Computed values

r2SCAN+U gives Mn2 O8 Pb1 Sn1 in Cmmm, orthorhombic an absolute value of the spin moment μ_S at the Mn site (SOC included) of 2.67 μB. r2SCAN predicts that Ge3 Y5 in P63/mcm, hexagonal has a colour parameter L* of 73, a CIELAB red-green coordinate a* of 3, a b* value of -2 and a chroma in the CIE L*a*b* colour space of 3. r2SCAN+rVV10 gives C18H12Fe2O7S in P-1, triclinic an electric field gradient V_zz at S of 13.4 ×10²¹ V/m², a sulfur electric field gradient (EFG) asymmetry parameter of 0.97, a size of the S NMR quadrupolar coupling C_Q of 22.5 MHz and a highest nuclear quadrupole resonance frequency of sulfur of 12.9 MHz. r2SCAN+U predicts that F8 Li2 Pu1 Ti1 in I-4, tetragonal has an absolute value of the spin moment μ_S at the Pu site (SOC included) of 4.29 μB, an absolute value of the spin moment μ_S at the Ti site (SOC included) of 0.79 μB and a total spin magnetic moment with spin-orbit coupling of 5.85 μB per formula unit. r2SCAN gives Au2 Sb3 in R-3m, rhombohedral a colour parameter L* of 94, a CIELAB red-green coordinate a* of -1, a b* value of 0.00 and a chroma in the CIE L*a*b* colour space of 1. r2SCAN gives Al5 Ce1 Pt1 in P4/mmm, tetragonal a formation energy of -0.7 eV atom⁻¹. r2SCAN predicts that La3 O4 Se3 Sr1 in Amm2, orthorhombic has a formation energy of -2.9 eV atom⁻¹. r2SCAN+SOC predicts that Cs1 H5 Si1 in Imma, orthorhombic has a spin-splitting energy ΔE (VB) of 0.00 meV, a linear spin-splitting coefficient for holes of 0.00 eV Å, a SOC-induced conduction-band spin splitting of 0.00 meV and a k-linear conduction-band spin-splitting coefficient of 0.00 eV Å. r2SCAN+U gives BiNiF6 in P312 a magnetic moment per atom of 0.1 Bohr magnetons per atom. r2SCAN gives ordered ScSe0.2S0.8 in Immm, orthorhombic (remark: metallic, and in good metals electrons carry most of the heat) a B/G of 1.81, a longitudinal sound velocity of 6.71 km s⁻¹, a speed of sound (transverse waves) of 3.78 km s⁻¹, a mean acoustic wave velocity of 4.21 km s⁻¹, a Θ_D of 476 K and a κ_L,min of 1.1 W/mK. r2SCAN+U shifted to the HSE06 gap gives Ag1 Ca1 F6 Fe1 in P42nm, tetragonal a direct absorption edge (α = 1 μm⁻¹) of 3.46 eV, a computed offset of the absorption onset above the band gap of 0.00 eV, a direct absorption edge (α = 10 μm⁻¹) of 3.50 eV, a direct absorption coefficient at 589 nm of 0.00 per μm and an ideal solar conversion efficiency of a 0.5 micron thick PV cell without phonon-assisted absorption of 1.4 %. r2SCAN predicts that Au2 Ge1 Mg1 Sr1 in Imm2, orthorhombic has an ε″ (interband, 3 eV) of 10 and an ε″ (interband, 5 eV) of 5.4.